DFT results

Task: estimate the Boltzmann equation in PET-MAD, on a structure that the potential relaxed and DFT didn't result for HgPtO<sub>3</sub> (space group Pmma) (temperature: 300).
Answer: relative coherence contribution to the lattice thermal conductivity at 300 K (BTE, machine-learned potential) 0.90 %, 4-phonon scattering normalised by total scattering for heat-transporting modes at 300 K (phonon Boltzmann equation, MLFF) 6.8 %, phonon mean free path at 50% cumulative lattice thermal conductivity at 300 K (BTE, machine-learning potential) 32.4 nm, a-axis lattice thermal conductivity at 300 K (BTE, machine-learned potential) 17.18 W/mK, lattice thermal conductivity along the b axis at 300 K from the Boltzmann transport equation with a machine-learning potential 26.73 W/mK and κ<sub>L</sub>,c(300 K) from MLIP + phonon BTE 7.31 W/mK

Q: What does Boltzmann equation in PET-OMat, on a structure that the potential relaxed and DFT didn't give for BaHgS<sub>2</sub> (space group Pnma) (temperature: 300)?
A: The relative coherence contribution to the lattice thermal conductivity at 300 K (BTE, machine-learned potential) is 15.19 %, the 4-phonon scattering normalised by total scattering for heat-transporting modes at 300 K (phonon Boltzmann equation, MLFF) is 17.1 %, the phonon mean free path at 50% cumulative lattice thermal conductivity at 300 K (BTE, machine-learning potential) is 4.1 nm, the a-axis lattice thermal conductivity at 300 K (BTE, machine-learned potential) is 0.52 W/mK, the lattice thermal conductivity along the b axis at 300 K from the Boltzmann transport equation with a machine-learning potential is 1.29 W/mK and the κ<sub>L</sub>,c(300 K) from MLIP + phonon BTE is 0.46 W/mK.

Task: estimate the Boltzmann equation in PET-MAD, on a structure that the potential relaxed and DFT didn't result for Zn2SnGeN4 (space group P-4m2) (temperature: 300, grain: 20).
Answer: relative coherence contribution to the lattice thermal conductivity at 300 K (BTE, machine-learned potential) 0.20 %, 4-phonon scattering normalised by total scattering for heat-transporting modes at 300 K (phonon Boltzmann equation, MLFF) 3.8 %, phonon mean free path at 50% cumulative lattice thermal conductivity at 300 K (BTE, machine-learning potential) 160.3 nm, a-axis lattice thermal conductivity at 300 K (BTE, machine-learned potential) 58.95 W/mK, lattice thermal conductivity along the b axis at 300 K from the Boltzmann transport equation with a machine-learning potential 58.95 W/mK and κ<sub>L</sub>,c(300 K) from MLIP + phonon BTE 43.15 W/mK

Task: estimate the Boltzmann equation in PET-MAD, on a structure that the potential relaxed and DFT didn't result for Ba<sub>3</sub>Zn<sub>3</sub>V<sub>2</sub>WO<sub>14</sub> (space group P321) (temperature: 300).
Answer: relative coherence contribution to the lattice thermal conductivity at 300 K (BTE, machine-learned potential) 26.79 %, 4-phonon scattering normalised by total scattering for heat-transporting modes at 300 K (phonon Boltzmann equation, MLFF) 11.2 %, phonon mean free path at 50% cumulative lattice thermal conductivity at 300 K (BTE, machine-learning potential) 19.0 nm, a-axis lattice thermal conductivity at 300 K (BTE, machine-learned potential) 0.96 W/mK, lattice thermal conductivity along the b axis at 300 K from the Boltzmann transport equation with a machine-learning potential 0.96 W/mK and κ<sub>L</sub>,c(300 K) from MLIP + phonon BTE 1.75 W/mK

Task: estimate the Boltzmann equation in PET-MAD, on a structure that the potential relaxed and DFT didn't result for CuTaO<sub>3</sub> (space group C2/m) (temperature: 300).
Answer: relative coherence contribution to the lattice thermal conductivity at 300 K (BTE, machine-learned potential) 11.00 %, 4-phonon scattering normalised by total scattering for heat-transporting modes at 300 K (phonon Boltzmann equation, MLFF) 11.0 %, phonon mean free path at 50% cumulative lattice thermal conductivity at 300 K (BTE, machine-learning potential) 23.9 nm, a-axis lattice thermal conductivity at 300 K (BTE, machine-learned potential) 2.53 W/mK, lattice thermal conductivity along the b axis at 300 K from the Boltzmann transport equation with a machine-learning potential 2.32 W/mK and κ<sub>L</sub>,c(300 K) from MLIP + phonon BTE 3.06 W/mK

Q: What does Boltzmann equation in PET-OMat, on a structure that the potential relaxed and DFT didn't give for Ba<sub>2</sub>CeCd<sub>2</sub>As<sub>4</sub> (space group R-3m) (temperature: 300)?
A: The relative coherence contribution to the lattice thermal conductivity at 300 K (BTE, machine-learned potential) is 5.30 %, the 4-phonon scattering normalised by total scattering for heat-transporting modes at 300 K (phonon Boltzmann equation, MLFF) is 8.8 %, the phonon mean free path at 50% cumulative lattice thermal conductivity at 300 K (BTE, machine-learning potential) is 27.2 nm, the a-axis lattice thermal conductivity at 300 K (BTE, machine-learned potential) is 2.97 W/mK, the lattice thermal conductivity along the b axis at 300 K from the Boltzmann transport equation with a machine-learning potential is 2.97 W/mK and the κ<sub>L</sub>,c(300 K) from MLIP + phonon BTE is 1.92 W/mK.

Q: What does Boltzmann equation in PET-MAD, on a structure that the potential relaxed and DFT didn't give for MgGa<sub>2</sub>SnN<sub>4</sub> (space group I-42m) (temperature: 300)?
A: The relative coherence contribution to the lattice thermal conductivity at 300 K (BTE, machine-learned potential) is 0.18 %, the 4-phonon scattering normalised by total scattering for heat-transporting modes at 300 K (phonon Boltzmann equation, MLFF) is 2.7 %, the phonon mean free path at 50% cumulative lattice thermal conductivity at 300 K (BTE, machine-learning potential) is 274.1 nm, the a-axis lattice thermal conductivity at 300 K (BTE, machine-learned potential) is 65.50 W/mK, the lattice thermal conductivity along the b axis at 300 K from the Boltzmann transport equation with a machine-learning potential is 65.50 W/mK and the κ<sub>L</sub>,c(300 K) from MLIP + phonon BTE is 66.50 W/mK.

Q: What does Boltzmann equation in PET-MAD, on a structure that the potential relaxed and DFT didn't give for AlAcO<sub>3</sub> (space group Pm-3m) (temperature: 300)?
A: The relative coherence contribution to the lattice thermal conductivity at 300 K (BTE, machine-learned potential) is 2.23 %, the 4-phonon scattering normalised by total scattering for heat-transporting modes at 300 K (phonon Boltzmann equation, MLFF) is 5.2 %, the phonon mean free path at 50% cumulative lattice thermal conductivity at 300 K (BTE, machine-learning potential) is 47.1 nm, the a-axis lattice thermal conductivity at 300 K (BTE, machine-learned potential) is 16.53 W/mK, the lattice thermal conductivity along the b axis at 300 K from the Boltzmann transport equation with a machine-learning potential is 16.53 W/mK and the κ<sub>L</sub>,c(300 K) from MLIP + phonon BTE is 16.53 W/mK.

Task: estimate the Boltzmann equation in PET-MAD, on a structure that the potential relaxed and DFT didn't result for SrCu<sub>6</sub>O<sub>4</sub> (space group Pbcn) (temperature: 300).
Answer: relative coherence contribution to the lattice thermal conductivity at 300 K (BTE, machine-learned potential) 31.61 %, 4-phonon scattering normalised by total scattering for heat-transporting modes at 300 K (phonon Boltzmann equation, MLFF) 16.5 %, phonon mean free path at 50% cumulative lattice thermal conductivity at 300 K (BTE, machine-learning potential) 3.5 nm, a-axis lattice thermal conductivity at 300 K (BTE, machine-learned potential) 0.95 W/mK, lattice thermal conductivity along the b axis at 300 K from the Boltzmann transport equation with a machine-learning potential 1.23 W/mK and κ<sub>L</sub>,c(300 K) from MLIP + phonon BTE 1.42 W/mK

Task: estimate the Boltzmann equation in PET-MAD, on a structure that the potential relaxed and DFT didn't result for HgCdZn<sub>2</sub>Te<sub>4</sub> (space group I-42m) (temperature: 300).
Answer: relative coherence contribution to the lattice thermal conductivity at 300 K (BTE, machine-learned potential) 3.14 %, 4-phonon scattering normalised by total scattering for heat-transporting modes at 300 K (phonon Boltzmann equation, MLFF) 21.5 %, phonon mean free path at 50% cumulative lattice thermal conductivity at 300 K (BTE, machine-learning potential) 64.4 nm, a-axis lattice thermal conductivity at 300 K (BTE, machine-learned potential) 2.67 W/mK, lattice thermal conductivity along the b axis at 300 K from the Boltzmann transport equation with a machine-learning potential 2.67 W/mK and κ<sub>L</sub>,c(300 K) from MLIP + phonon BTE 1.91 W/mK

Task: estimate the Boltzmann equation in PET-OMat, on a structure that the potential relaxed and DFT didn't result for AgMnO<sub>2</sub> (space group C2/m) (temperature: 300, grain: 50).
Answer: relative coherence contribution to the lattice thermal conductivity at 300 K (BTE, machine-learned potential) 0.58 %, 4-phonon scattering normalised by total scattering for heat-transporting modes at 300 K (phonon Boltzmann equation, MLFF) 11.5 %, phonon mean free path at 50% cumulative lattice thermal conductivity at 300 K (BTE, machine-learning potential) 53.4 nm, a-axis lattice thermal conductivity at 300 K (BTE, machine-learned potential) 9.02 W/mK, lattice thermal conductivity along the b axis at 300 K from the Boltzmann transport equation with a machine-learning potential 29.01 W/mK and κ<sub>L</sub>,c(300 K) from MLIP + phonon BTE 23.81 W/mK

Q: What does Boltzmann equation in PET-MAD, on a structure that the potential relaxed and DFT didn't give for BaHfW2N6 (space group C2/c) (temperature: 300)?
A: The relative coherence contribution to the lattice thermal conductivity at 300 K (BTE, machine-learned potential) is 4.54 %, the 4-phonon scattering normalised by total scattering for heat-transporting modes at 300 K (phonon Boltzmann equation, MLFF) is 4.4 %, the phonon mean free path at 50% cumulative lattice thermal conductivity at 300 K (BTE, machine-learning potential) is 56.2 nm, the a-axis lattice thermal conductivity at 300 K (BTE, machine-learned potential) is 5.69 W/mK, the lattice thermal conductivity along the b axis at 300 K from the Boltzmann transport equation with a machine-learning potential is 4.75 W/mK and the κ<sub>L</sub>,c(300 K) from MLIP + phonon BTE is 6.22 W/mK.